Calculated properties

Zr2Pd9Al [P4/mmm], Sc at the Zr position, 1 in 4 / HSE06 / density of states within about 0.4 eV of the Fermi level: 0.230 states/eV per atom
Mo2Si3C5 [Cm], neutral Si vacancy (site 1 of 2), 30-atom cell / r²SCAN / density of states within about 0.4 eV of the Fermi level: 0.361 states/eV per atom